At the PBEsol+DMFT level, GdPd2In in Immm, #71 shows a largest lasting moment of a d shell in the paramagnet of 0.000 μB, a largest instantaneous moment of a d shell of 0.730 μB and a mass enhancement of the quasiparticles of 1.010.
According to PBEsol+DMFT, HfRuIrAl in F-43m, #216 has a largest lasting moment of a d shell in the paramagnet of 0.019 μB and a largest instantaneous moment of a d shell of 1.405 μB.